GaP (F-43m, cubic), O_i at the P-terminated core of the Lomer dislocation, Burgers vector 1/2⟨110⟩, line along ⟨110⟩, glide plane (001), core structure: 5/7 ring, one defect per 15.4 Å of line by dielectric-dependent r2SCAN hybrid on r2SCAN geometries (remark: the same calculation in r2SCAN missed its lab check in Si; the crystal between the cell's cores is strongly sheared) => binding energy to the dislocation in charge state 0 (positive = attractive) 1.38 eV
PdAl (P213, cubic), randomly located palladium vacancy defects (V_Pd), defect-to-lattice-site ratio 6.2:100, corresponding to 12% of the palladium positions by DFT-PBEsol => shortest Pd–Pd distance 2.90 Å, minimum interatomic distance r_min for Pd-Al pairs 2.48 Å, shortest Al–Al distance 2.75 Å
NiAl (Pm-3m, cubic), Ar at the Al position (ArAl) by RPBE (remark: not checked against measurements) => formation energy above that of the most favorable Ar site, at the Ni-rich extreme where the formation energy of a native defect falls to zero 0.00 eV, formation energy above that of the most favorable Ar site, at the Al-rich extreme where the formation energy of a native defect falls to zero 0.77 eV, defect formation energy relative to the lowest-energy Ar site, with chemical potentials halfway between their extremes 0.00 eV
Nb(110)/w-Al0.67Sc0.33N(0001)/Nb(110) capacitor in short circuit, 8 cation planes thick, ordered alloy with zigzag chains of the rarer cation, bcc Nb strained to fit the film, abrupt single-domain model, planes counted from the interface that the polarization points away from by r2SCAN+rVV10 (remark: not checked against measurements; the electrode is strained by up to 5.1%) => out-of-plane polar displacement of cations relative to anions in cation layer 7 0.50 Å, out-of-plane polar displacement of cations relative to anions in cation layer 8 0.50 Å
gas-phase electron-impact dissociative ionization WClBr + e⁻ → Cl⁺ + WBr + 2e⁻ by B2GP-PLYP-D3(BJ)//ωB97X-D3(BJ) (remark: not checked against measurements; a ground state's spin is unsure) => thermodynamic threshold (T = 0 K) 17.47 eV
AlN (P63mc), cleavage through a sheet of interstitial H in the (10-10) plane, wurtzite structure, 6.47 H per nm² or 1 per primitive cell of the plane, neutral cell, cut between atomic planes 1.79 Å apart, with Al and N outermost on both sides by DFT-r2SCAN => rigid decohesion energy at an opening of 0.25 Å 0.507 J m⁻², rigid decohesion energy at an opening of 0.45 Å 1.237 J m⁻², rigid decohesion energy at an opening of 0.65 Å 1.979 J m⁻², rigid decohesion energy at an opening of 0.9 Å 2.781 J m⁻², rigid decohesion energy at an opening of 1.4 Å 3.846 J m⁻², rigid decohesion energy at an opening of 2.2 Å 4.528 J m⁻²
monoclinic HfO2, P at the O position (PO), O sublattice position coordinated by 3 Hf atoms, mean separation 2.08 Å, total spin magnetization 1 μB (charge state +6), 0 μB (charge state +5), metastable state of the +5 defect by DFT-r2SCAN (remark: it has rearranged away from the named sites; one charge is never the lowest (negative U); an unsure charge correction; the host also self-traps holes; such energies were too low in their lab check) => vertical absorption energy for exciting a valence band electron to the defect at charge +6 2.68 eV
amorphous InGaZnO_x (In/Ga/Zn molar ratio 5/1/6), In atom (bonded to 5 O; to 6 O without the defect; 3.27 Å from the defect) at an O vacancy holding two H (charge +2; as one H on metal and a hydroxyl; the missing O was bonded to 2 In and 1 Ga; nearest metals Ga at 1.7 Å, In at 2.1 Å, Zn at 3.2 Å, In at 3.3 Å and Zn at 3.4 Å) by LAK on r2SCAN geometries (remark: such values missed their lab check, which had only other elements; a learned potential made the glass) => C_Q (e²qQ/h) of ¹¹⁵In -338 MHz
gas-phase dissociation GaMe3(NMe3)⁺ → GaMe3 + NMe3⁺ by ωB97M-V//ωB97X-D3(BJ) (remark: not checked against measurements) => fragmentation energy at 0 K 0.93 eV
aqueous-phase Br2 oxidation of the SiH2(SiH3)-SiH3 cluster model of Si at its Si-Si bond, 3 additional explicit water molecules, 1 M etchant, single-step oxidation by LC-ωPBE-D3(BJ)/SMD//B3LYP-D4 (remark: this method missed its lab check) => complexation free energy at 25 °C (reactant complex minus separated reactants) 27.3 kJ/mol, Gibbs energy of the transition state relative to the separated reactants (Si-Br forms, Si-O forms, Si-Si breaks and Br-Br breaks, 25 °C) 98.6 kJ/mol, Gibbs energy ΔG of the post-reactive complex relative to the reactants at infinite separation (25 °C) -280.4 kJ/mol
the aqueous cleavage of the Si-Cl bond of Si(OSiH3)2(OH)-Cl (a cluster model of SiO2 with leftover Cl) by acid hydrolysis with H3O⁺, 3 further explicit waters, etchant at 1 mol/L, associative path by r2SCAN-D4/SMD//B3LYP-D4 (remark: this method missed its lab check; the change with temperature is unreliable; probably too high, as the hydronium must stay beside the bond) => log10 k (Eyring, per bond, k in s⁻¹, 80 °C, 1 M etchant) 1.4, log10 k (Eyring, per bond, k in s⁻¹, 160 °C, 1 M etchant) 1.5
non-crystalline InGaZnO4 formed by cooling at 270 kelvin per picosecond, In atom (bonded to 6 O; 3.83 Å from the defect) at interstitial H (charge -1; as a hydroxyl; nearest metals Zn at 2.4 Å, Ga at 2.4 Å, Ga at 2.8 Å, Ga at 3.4 Å and Ga at 3.6 Å) by HSE06 on r2SCAN geometries (remark: such values missed their lab check, which had only other elements; a learned potential made the glass; metals trap two of the electrons, and in HSE06 such forms are almost never as stable as charge +1; includes a lasting rearrangement of the glass) => C_Q (e²qQ/h) of ¹¹⁵In -119 MHz
amorphous HfO2 on amorphous SiO2, Si atom (bonded to 4 O at 1.60 to 1.64 Å; 7.4 Å from the defect's centre; 1.5 Å into the amorphous SiO2 from the interface) at interstitial H (charge +1; 5.7 Å into the amorphous SiO2 from the interface) in a stack by r2SCAN ΔSCF on HSE06 geometries (remark: atoms' shifts narrowly missed their lab check; one small model of the interface; the frozen core made Si's shifts 12% too large in test molecules) => Si 2p CLS vs. the same atom with the defect absent 0.26 eV
N on O's site in amorphous In-Ga oxide (In:Ga = 1:1), at an O site originally bonded to Ga at 1.83 Å, In at 2.11 Å, In at 2.16 Å by HISS (remark: a learned potential made the glass; not checked against measurements, and a related check on crystals missed; a single hole may be bound too weakly; one site in one model) => effective correlation energy U 0.33 eV
an isolated pair of neutral Cd and Re atoms, lowest electronic state found, relative to the separate atoms by scalar-relativistic PBE0 (remark: not checked against measurements; lacks spin-orbit coupling, which matters here) => interaction potential at an internuclear distance of 1.8 Å 10.68 eV, interaction potential at an internuclear distance of 2 Å 4.845 eV, interaction potential at an internuclear distance of 2.2 Å 2.083 eV, interaction potential at an internuclear distance of 2.4 Å 0.846 eV, interaction potential at an internuclear distance of 2.6 Å 0.254 eV, interaction potential at an internuclear distance of 2.8 Å -0.005 eV
initially unpassivated copper (111) surface with fluorine adsorbed to an areal density of 27.3 atoms/nm², removal of one surface atom as CuF2(g), surface unit cell of 0.66 nm² by RPBE//r2SCAN+rVV10 (remark: not checked against measurements; a rebuilt layer, which a real surface needn't reach; an upper bound) => ΔE_rem (minimum over sites found, any ligands supplied by the surface) 1.65 eV
bulk InAs (F-43m) in which 3.12% of the indium sites are occupied by beryllium (impurity density 5.6×10²⁰ cm⁻³), periodically arranged neutral impurities, cell dimensions from r2SCAN+rVV10 for the undoped crystal, no spin-orbit interaction by DFT-r2SCAN (remark: not checked against measurements) => rms hole–impurity matrix element times supercell volume at momentum transfer 0.52 Å⁻¹, 0.24 eV from the band edge 37 eV Å³
TiAl (P4/mmm, tetragonal), freestanding 0.69-nm-thick (111)-oriented thin film, orientations relative to the four-atom cell axes, thickness of 3 atomic planes, conduction along [11-2] at 300 K by DFT-r2SCAN (remark: not checked against measurements; magnetic here, unlike the bulk, perhaps spuriously; functionals differ widely on its moments) => ballistic electrical conductance per unit transverse length 4.67 G₀/nm, G_ballistic/A 0.521 ×10¹⁵ S/m², ballistic conductance per unit area relative to bulk 0.655, σ/σ_bulk (same constant τ) 0.560, majority-spin ballistic conductance fraction G_maj/(G_maj + G_min) 64 %
transition state of the gas-phase oxygen transfer Co(CO)2(NO) + N2O → CoO(CO)2(NO) + N2, triplet pathway, step 1 of 2 by ωB97X-D3(BJ) (remark: spin-contaminated) => imaginary frequency ν‡ (absolute value) 267 cm⁻¹, Hirshfeld charge of the first reactant fragment 0.41 e, total spin population on the atoms of the first reactant 1.11
orthorhombic Sb2Se3 (Pnma), B on Sb's site, on the 4c site with 6 Se neighbours at a mean 2.95 Å, with the pure elements as reservoirs by r2SCAN+rVV10 with HSE06 band edges (remark: not checked against measurements) => defect formation energy E^f for a mid-gap Fermi level 1.15 eV, most stable charge state with the Fermi level at midgap 0.00 e
gaseous GeH3(CF3), name: (trifluoromethyl)germane by ωB97M-V//ωB97X-D3(BJ) (remark: the ion is at best metastable) => excess-electron orbital weight outside the occupied free-atom shells (relaxed anion) 7 %, r_rms (added-electron orbital, anion at its optimized geometry) 2.1 Å
gas-phase dissociative ionization e⁻ + W(CO)5(CNMe) → W(CO)4(CNMe) + CO⁺ + 2 e⁻, CNMe: methyl isocyanide by ωB97M-V//ωB97X-D3(BJ) (remark: not checked against measurements) => thermodynamic threshold (T = 0 K) 16.09 eV
pseudomorphic rhenium on gold (110), 3 atomic layers by r2SCAN+rVV10 => Φ 4.43 eV, minimum first-layer–substrate Au distance 2.89 Å, QTAIM (Bader) charge per atom of the first layer 0.35 e, absolute Hirshfeld spin moment per atom of the top layer 0.00 Bohr magnetons, top-layer d-band center, ε_d − E_F -0.97 eV
non-crystalline Si3N4 with 4.3 surface NH2 and 4.3 surface NH per square nanometer, reaction N-H* + MoCl5 → N-MoCl4* + HCl at a full inhibitor layer of trichloro(propyl)silane (bound by Si(nPr)Cl3 + H* → SiC3H7Cl2* + HCl; 2.6 per nm²), 1.16 nm² supercell, gas pressure 10 Pa by transition-state theory on HSE06-D3(BJ)//r2SCAN+rVV10 (remark: not checked against measurements; from a constrained structure, not a true saddle; its edge-sharing tetrahedra may be unusually reactive; its electronic state is in doubt; one patch of a glass that a learned potential made; the slab has a lower form; with estimated vibrations) => log10(net TOF / s⁻¹) at 250 °C, without competing reactions -11.3, log10(net TOF / s⁻¹) at 400 °C, without competing reactions -9.2, log10(net TOF / s⁻¹) at 550 °C, without competing reactions -7.9
cyclo[CH(SiI3)CHCHCHCH]* on Si-terminated PtSi(011) (lattice axes b < a < c) by r2SCAN+rVV10//rev-vdW-DF2 (remark: the same calculation in rev-vdW-DF2 missed its lab check) => ΔE_ads (negative for stable adsorption) -2.73 eV, formation energy relative to HI(g), SiH4(g), CH4(g) and H2(g) 1.76 eV
4H-SiC, Si vacancy (VSi), 4H polytype, charge -3, spin 1/2, on the quasi-cubic site of Si, about Cs symmetry, nucleus: C with 4 Si at 1.88 to 1.91 Å, 2.91 Å from the atom with the most spin, mean of 2 alike by DFT-HSE06 => smallest-magnitude principal value of the ¹³C hyperfine tensor 12.0 MHz, middle principal component of the carbon-13 HFC tensor (ordered by magnitude) 12.1 MHz, largest-magnitude principal component of the carbon-13 HFC tensor 25.4 MHz, part of the ¹³C hyperfine constant a_iso due to core-electron spin polarization -4.48 MHz
cubic diamond (C), N–O complex (NC–OC), q = -1 by DFT-r2SCAN (remark: such values missed their lab check) => initial-state ΔBE(C 1s) vs. defect-free crystal (single atom at r = 1.8 Å from defect center) 0.16 eV, carbon 1s initial-state chemical shift in binding energy, referenced to the perfect lattice and averaged over the 2 atoms in the lower-valued of 2 distinct sets lying 2.0 Å from the centre of the defect -0.04 eV, initial-state C 1s core-level binding energy shift relative to the pristine crystal, averaged over 2 atoms at 2.0 Å from the defect center (higher value of 2 inequivalent site types at that distance) 0.45 eV, initial-state ΔBE(C 1s) vs. defect-free crystal (single atom at r = 2.4 Å from defect center) -4.56 eV, carbon 1s initial-state chemical shift in binding energy, referenced to the perfect lattice and averaged over the 2 atoms in the lower-valued of 2 distinct sets lying 2.6 Å from the centre of the defect -0.69 eV, initial-state C 1s core-level binding energy shift relative to the pristine crystal for an atom 2.6 Å from the defect center (higher value of 2 inequivalent site types at that distance) -0.48 eV
perovskite SrTiO3 with 4 Ca for Sr in 8 formula units, one quasi-random cell, (001) film at +2% biaxial strain, space group Pm by DFT-PBEsol (remark: not checked against measurements; the perovskite cell's tilts and polarity may come from its cation order; for one orientation of the dopants) => strain energy referenced to the fully relaxed, stress-free cell 24.9 meV per formula unit
AlMe2Cl adsorbed on chlorinated α-Al2O3(0001), with 5.1 terminal Cl and 5.1 bridging OH per nm², not dissociated, surface concentration 0.73E14 cm-2 by r2SCAN+rVV10 => shortest Cl-Al bond length between adsorbate and surface 2.40 Å, shortest Al-Cl bond length between adsorbate and surface 2.32 Å, shortest O-H···Cl hydrogen bond length, from surface H to acceptor Cl 2.15 Å, largest-magnitude change in Al-Cl bond length on adsorption (signed) 0.216 Å
the gas-phase reaction Ru(C6H6)(chd) → Ru(C6H6) + chd, chd: 1,3-cyclohexadiene by ωB97M(2)//PBE0-D3(BJ) (remark: not checked against measurements; far from the other functionals) => ΔH_r(T = 298 K) 397.0 kJ/mol
Mo2N (I41/amd, tetragonal), r2SCAN-relaxed structure by LAK (remark: the lattice has imaginary phonons at 295 K in one or more functionals) => Fermi velocity averaged over the Fermi surface 4.67 ×10⁵ m/s
Pd(110)/w-AlN(0001)/Pd(110) capacitor in short circuit, 8 cation layers thick, fcc Pd strained to match the film, abrupt interfaces, single domain, layers numbered along the polarization direction by r2SCAN+rVV10 (remark: not checked against measurements) => out-of-plane polar displacement of cations relative to anions in cation layer 7 0.57 Å, out-of-plane polar displacement of cations relative to anions in cation layer 8 0.62 Å